Calculated properties

r2SCAN predicts that Al2Pt8Mn in C2/m has a states at the Fermi level of 0.64 per eV per atom.

r2SCAN gives Ru4Ni2La3 in P-1 a states at the Fermi level of 0.69 per eV per atom.